Calculated properties

At the r2SCAN+rVV10 level, MoOF4 adsorbed on a full inhibitor layer of bis(dimethylamino)dimethylsilane (bound by SiMe2(NMe2)2 → SiC4H12N* + C2H6N*; 1.3 per nm²), less one molecule per cell, on W(110) (clean surface) (1.48 nm² cell) shows a shortest distance from the molecule's O to the surface's W of 2.01 Å, a shortest distance from the molecule's Mo to the surface's W of 2.66 Å, a height of the precursor's Mo above the undisturbed layer's top heavy atom of -1.5 Å and a net Bader charge of the adsorbed molecule of -1.89 e.